Simulation summary

trigonal W2TiSi2C5 (space group P3m1), Sb atom occupying a Si lattice site (site 2 of 2), 1 in 8 by MACE-MPA-0 (machine-learned potential) -> substitution energy E_sub 2.8 eV
tetragonal LaRhGe (space group I41md) by r2SCAN meta-GGA -> atomic volume 23 Å^3/atom